DFT results

Ca_Sr in antiperovskite Sr₃SnO (1 in every 24 substituted) was studied in r2SCAN+SOC (remark: doubtful: it includes the strain energy of another functional's geometry), where its substitution energy equals -0.04 eV.

Within PET-OMAD-S (machine-learned potential), In_Zn (5-fold site) in Sr₂PdZn₃Ga₄ in C222, No. 21 (1 in every 9 substituted) is found to have a substitution energy of 0.09 eV.

Within DFT (r2SCAN), Zn_In in InAl₂C in P6₃/mmc, No. 194 (1 in every 8 substituted) is found to have a substitution energy of 0.22 eV.

Within DFT (r2SCAN), Cl_O (site 3 of 3) in La₂CrO₆ in C2/c, No. 15 (1 in every 24 substituted) is found to have a substitution energy of 1.73 eV.

Mn_V in TiVMo₂N₄ in P3m1, No. 156 (1 in every 4 substituted) was studied in DFT-PBEsol, where its substitution energy equals 1.56 eV.

Within DFT (r2SCAN), Si_In (next to 1 As and 3 Sb) in In₃Ga₂AsSb₄ in P1, No. 1 (1 in every 9 substituted) (remark: doubtful) is found to have a substitution energy of 1.42 eV.

Bi_Sn (next to 3 Ni and 3 Pd) in PdAuNiSn₂ in P3m1, No. 156 (1 in every 12 substituted) was studied in PET-MAD-S 1.6 (machine-learned potential), where its substitution energy equals 0.88 eV.

Within DFT-PBEsol, Si_Al (site 2 of 2) in Sc₂InAl₃N₆ in P3̄m1, No. 164 (1 in every 12 substituted) is found to have a substitution energy of 1.65 eV.